{"compound": "gaseous WEtF5", "system": "name: ethylpentafluorotungsten", "method": "binary-encounter-Bethe (BEB) theory on Hartree-Fock orbitals with an ωB97M-V threshold", "remark": "not checked against measurements; Hartree-Fock's electronic state may differ from DFT's", "peak total electron-impact ionization cross section [Å²]": 12.7, "electron energy at the peak of the ionization cross section [eV]": 107}
{"compound": "a free-standing (110) film of 8 cation layers cut from monoclinic (P21/c) ZrO2", "system": "2×1 cell, bare", "method": "r²SCAN+rVV10", "remark": "not checked against measurements", "mean bond length in cation layer 1 (counted from the surface, mean of both faces) [Å]": 2.079, "mean bond length in cation layer 2 (counted from the surface, mean of both faces) [Å]": 2.137, "mean bond length in cation layer 3 (counted from the surface, mean of both faces) [Å]": 2.134, "mean bond length in cation layer 4 (counted from the surface, mean of both faces) [Å]": 2.139}
{"compound": "polar o-phase (Pca21) ZrO2(001) with RhAl(110) top and bottom contacts shorted together", "system": "tFE = 8 cation layers, RhAl (CsCl type) strained to the FE, abrupt interfaces, single domain, P referenced to Fm-3m fluorite", "method": "PBEsol with a finer k-mesh on r²SCAN+rVV10 geometries", "remark": "the same calculation in HSE06 missed its lab check", "electron barrier (interface that the polarization points away from) [eV]": 1.41, "electron barrier (interface that the polarization points toward) [eV]": 1.56, "hole barrier (interface that the polarization points away from) [eV]": 2.43, "hole barrier (interface that the polarization points toward) [eV]": 2.28}
{"compound": "a-InGaZnO4 (cooling rate 270 K/ps)", "system": "In atom (bonded to 5 O and 1 H; to 5 O without the defect; 1.93 Å from the defect) at interstitial H (charge -1; as H on metal; nearest metals In at 1.8 Å, In at 1.9 Å, In at 2.6 Å, Zn at 3.2 Å and In at 3.6 Å)", "method": "LAK on r²SCAN geometries", "remark": "such values missed their lab check, which had only other elements; a learned potential made the glass; usually not the lowest form at this charge", "quadrupole coupling C_Q of ¹¹⁵In [MHz]": -196}
{"compound": "NH3 adsorbate on β-phase Si3N4(0001) with 6.0 F and 6.0 NH per nm²", "system": "not dissociated, surface concentration 0.67E14 cm-2", "method": "r²SCAN+rVV10", "net Bader charge on the adsorbate [e]": 0.03, "vacuum level shift on adsorption [eV]": -0.31}
{"compound": "the reaction Ti(NH3)* → Ti(NH2)* + H* on N/Ti-terminated TiN(100)", "method": "rev-vdW-DF2", "remark": "the barrier may be too low, as DFT didn't follow the whole path", "N-H distance in the transition state (breaking bond) [Å]": 1.36, "magnitude of the transition state's imaginary frequency (rigid slab) [cm-1]": 1209, "net Bader charge on the adsorbate in the transition state [e]": 0.40, "zero-point correction to the forward barrier [eV]": -0.18}
{"compound": "amorphous phase of In-Ga-Zn-O with 4:2:3 cation stoichiometry", "system": "In atom (with a share of the trapped electrons; neighbours O at 2.14, 2.15 and 2.24 Å; nearest metal Zn at 2.52 Å; 1.83 Å from the defect) at an O vacancy holding one H (charge -1; as H on metal; the missing O was bonded to 1 In, 1 Ga and 1 Zn; nearest metals Zn at 1.8 Å, In at 1.8 Å, In at 2.8 Å, In at 2.9 Å and Ga at 3.1 Å)", "method": "r²SCAN ΔSCF", "remark": "not checked against measurements; a learned potential made the glass; metals trap two of the electrons, and in HSE06 such forms are almost never as stable as charge +1; without the cell's charged background, about 0.2 eV higher per unit of positive charge", "core-level In 3d binding-energy shift (relative to its element's mean in the defect-free film) [eV]": -0.52}
{"compound": "reaction Ir(acac)(CO)2* → Ir(CH3C(O)CHC(CH2)O)(CO)2* + H* on Si-terminated IrSi(011) (axes b < a < c)", "system": "acac: acetylacetonate", "method": "RPBE//rev-vdW-DF2", "activation barrier from the adsorbed reactant [eV]": 0.62, "energy of the transition state relative to the gas-phase reactant [eV]": -0.06}